## BaSn2P2 (space group R-3m)
r2SCAN+rVV10 results
ρ: 5.30 g/cc
energy above the lowest-energy combination of other phases: 6 meV per atom
E_coh per atom: 3.86 eV atom⁻¹
DOS(EF): 0.01 per eV per atom

## HoAuPb (space group F-43m)
r²SCAN results
remark: 4f moments left out
net spin moment: 0.00 μB/atom

## double perovskite Ca2FeWO6 (space group P21/c)
r2SCAN+U results
net spin moment: 0.00 μB/atom

## (001)-oriented monoclinic VTe2 surface (space group C2/m, No. 12)
r2SCAN+rVV10 results
specific surface energy: 0.20 J m⁻²

## (211)-oriented tetragonal Al2GeS surface (space group I-42d, No. 122)
r2SCAN+rVV10 results
specific surface energy: 0.96 J m⁻²

## (11-20)-oriented rhombohedral Nb4Au surface (space group R-3m, No. 166)
r²SCAN results
specific surface energy: 2.03 J m⁻²

## AgAsS2 (space group R-3)
r2SCAN+rVV10 results
ρ: 4.82 g/cc
energy above the lowest-energy combination of other phases: -15 meV per atom
E_coh per atom: 3.27 eV atom⁻¹
experiment: density 4.77 g/cm³ (trechmannite, synthetic, X-ray density)

## Zr7Pd3 (space group P63mc), (0001) surface
r²SCAN results
specific surface energy: 1.78 J m⁻²

## orthorhombic Ti5Ru6Al (space group Immm, No. 71)
r²SCAN results
mean atomic volume: 14.2 Å³ per atom

## (20-3)-oriented monoclinic BiSc6Se3 surface (space group P21/m, No. 11)
r²SCAN results
workfunction: 3.22 eV

## monoclinic ordered Ta2.5Nb0.5C2 (space group C2/m, No. 12)
r²SCAN results
ρ: 13.49 g/cc
energy above the lowest-energy combination of other phases: 85 meV per atom
E_coh per atom: 8.29 eV atom⁻¹
DOS(EF): 0.23 per eV per atom

## tetragonal Sc4HfN5 (space group I4/m, No. 87)
r²SCAN results
mean atomic volume: 11.4 Å³ per atom